Q: What does r2SCAN+D4 give for the (100) surface plane of CdZnSSe (Pmn21, no. 31) (4.0 Å thick film)?
A: The ionization potential (IP) is 6.35 eV.

Task: estimate the r²SCAN result for the (110) surface plane of B2 KF (11.2 Å thick film).
Answer: ionization potential (IP) 5.78 eV
When KF (Fm-3m) is measured, the ionisation energy is 10.44 eV (photoelectric threshold).

Q: What does r²SCAN give for the (100) surface plane of rutile-type SiO2 (4.2 Å thick film)?
A: The ionization potential (IP) is 9.31 eV.
As measured, SiO2 (amorphous) has an ionisation energy of 9.4 eV.

Q: What does HSE06 give for the (010) surface plane of SnZnO2 (Pm, no. 6) (11.9 Å thick film)?
A: The ionization potential (IP) is 4.71 eV.

Task: estimate the LDA result for a (001) film of RbNaMgO2 (about 9 Å thick (on the ordered crystal's own axes), with Tl for the outermost Rb).
Answer: ionization potential (IP) 4.22 eV

Q: What does r2SCAN+D3(BJ) give for a sheet of Hf2ZrTiSe8 (P2, no. 3) (2-layer slab)?
A: The ionization potential (IP) is 5.76 eV.

Task: estimate the r2SCAN+rVV10 result for a sheet of TlCrO2Cl2 (Pmm2) (1 layer) (remark: doubtful).
Answer: ionization potential (IP) 6.87 eV

Task: estimate the r2SCAN+rVV10 result for the (11-20) surface plane of AuCoS2 (P63/mmc, no. 194) (8.3 Å thick film).
Answer: ionization potential (IP) 5.72 eV

Q: What does HSE06 give for the (001) surface of SnF3 (Fm-3m) (4.3 Å film)?
A: The ionization potential (IP) is 8.99 eV.

Q: What does TASK give for the (11-20) surface plane of HgSnSe (P3m1, no. 156) (8.3 Å thick film)?
A: The ionization potential (IP) is 4.94 eV.

Q: What does PBEsol give for the (010) surface of ScNbO4 (C2/c) (10.5 Å film) (remark: doubtful: the cells may differ in a second way, such as a distortion that only some of them made, so their differences needn't come from the stated change)?
A: The ionization potential (IP) is 6.65 eV.

Q: What does r²SCAN give for the (001) surface plane of SrYAgSe3 (P21/m, no. 11) (8.9 Å thick film)?
A: The ionization potential (IP) is 5.30 eV.

Task: estimate the vdW-DF3-opt1 result for the (110) surface plane of CsBaIrH6 (F-43m, no. 216) (11.7 Å thick film).
Answer: ionization potential (IP) 4.17 eV

Task: estimate the PBEsol result for the (11-20) surface of MgCd3ZnTe5 (R3m) (6.8 Å film).
Answer: ionization potential (IP) 5.34 eV

Task: estimate the r²SCAN result for the (010) surface of Sn2Se3 (Pnma) (8.0 Å film) (remark: doubtful: the cells may differ in a second way, such as a distortion that only some of them made, so their differences needn't come from the stated change).
Answer: ionization potential (IP) 5.80 eV

Q: What does HSE06 give for the (110) surface plane of Sr4CaO5 (I4/m, no. 87) (16.9 Å thick film)?
A: The ionization potential (IP) is 4.20 eV.

Q: What does HISS give for a (010) film of Al5P3As2 (around 8 Å thick, {110} surface in the parent cubic setting)?
A: The ionization potential (IP) is 6.42 eV.

Q: What does PBEsol give for the (110) surface plane of Ag2SiAs2 (I-42d, no. 122) (9.6 Å thick film)?
A: The ionization potential (IP) is 5.06 eV.

Task: estimate the r²SCAN result for the (100) surface of ramsdellite TiO2 (Pnma) (9.4 Å film).
Answer: ionization potential (IP) 8.35 eV
Experiment gives TiO2 (anatase, I41/amd) an ionisation energy of 7.3 eV (valence band maximum relative to vacuum).

Q: What does mTASK give for the (001) surface plane of Li2O (P42/mnm, no. 136) (13.8 Å thick film)?
A: The ionization potential (IP) is 4.68 eV.

Q: What does HSE06 give for the (100) surface plane of Mg5Se4Te (I-4m2, no. 119) (4.3 Å thick film)?
A: The ionization potential (IP) is 6.23 eV.

Task: estimate the HSE06 result for the (110) surface of In2AsSb (Pmc21) (11.6 Å film).
Answer: ionization potential (IP) 5.06 eV

Task: estimate the WC result for the (110) surface plane of Cs2MnCl6 (Fm-3m, no. 225) (3.6 Å thick film).
Answer: ionization potential (IP) 6.21 eV

Q: What does HSE06 give for the (001) surface of Ba7Sb4O (C2/m) (9.7 Å film)?
A: The ionization potential (IP) is 3.01 eV.

Task: estimate the HSE06 result for the (100) surface plane of TiGeO4 (I-4m2, no. 119) (7.4 Å thick film).
Answer: ionization potential (IP) 8.41 eV

Task: estimate the r²SCAN result for a sheet of Y2GeCl2.
Answer: ionization potential (IP) 4.43 eV

Q: What does GAM give for the (100) surface plane of Sc2S2Se (Immm, no. 71) (7.4 Å thick film)?
A: The ionization potential (IP) is 5.17 eV.

Q: What does HSE06+D3(BJ) give for a sheet of Zr3S2Se4 (C2/m, no. 12) (2-layer slab)?
A: The ionization potential (IP) is 6.31 eV.

Q: What does mBEEF give for a sheet of SnWMoS6 (Cm, no. 8) (2-layer slab)?
A: The ionization potential (IP) is 5.87 eV.

Q: What does r²SCAN give for the (010) surface plane of MgCd2SSe2 (Immm, no. 71) (11.0 Å thick film)?
A: The ionization potential (IP) is 5.46 eV.

Task: estimate the PBEsol result for the (110) surface plane of Zn2SnO4 (Cmmm, no. 65) (4.8 Å thick film).
Answer: ionization potential (IP) 6.24 eV
In the lab, Zn2SnO4 (Fd-3m) shows an ionisation energy of 7.94 eV.

Q: What does r2SCAN+D3(BJ) give for the (100) surface plane of K2CN2 (C2/m, no. 12) (5.4 Å thick film)?
A: The ionization potential (IP) is 2.66 eV.